Computed values

C-type Lu2O3(111) surface; r2SCAN; surface energy: 1.17 J/m2
hexagonal NaBaP (P-62m, No. 189); HSE06; theoretical band gap: 1.55 eV